DFT results

According to DFT (PBEsol), Mg3Ir2RhGa3 (space group P-62m) has a calculated energy band gap of 0.00 eV.
According to DFT (PBEsol), ordered ZrAgSi₁.₂₅Ge₀.₇₅ (space group I4̄2m, No. 121) has a calculated energy band gap of 0.00 eV.
At the hybrid DFT (HSE06) level, LaIrSn3 (space group I4mm) shows a calculated energy band gap of 0.00 eV.
According to hybrid DFT (HSE06), a thin film exposing the (100) face of Ta₂NbAl₂ (~14 Å thick, indexed on the ordered crystal's axes, outermost Al replaced by In) has a calculated energy band gap of 0.00 eV.
At the vdW-DF2 level, Mn₃Fe₄Co₂Ni(110) (space group Pmmm, No. 47) (8.0 Å slab) (remark: doubtful) shows a calculated energy band gap of 0.00 eV.
At the hybrid DFT (HSE06) level, Tl₂SnF₂Br₄ (space group C2/m, No. 12) shows a calculated energy band gap of 3.14 eV.
According to HSE12s, the (010) surface of YNiZn3 (space group P21/m) (6.0 Å film) has a calculated energy band gap of 0.00 eV.
At the hybrid DFT (HSE06) level, CaPdIn₂(001) (space group Cmcm, No. 63) (3.9 Å slab) shows a calculated energy band gap of 0.00 eV.